Simulation summary

## GaScZn₃BaO₇ (P6₃mc), (101̄0) face, 2 O termination above BaZnScO
DFT (r2SCAN) results
outer atoms move out from slab middle (O): -0.18 Å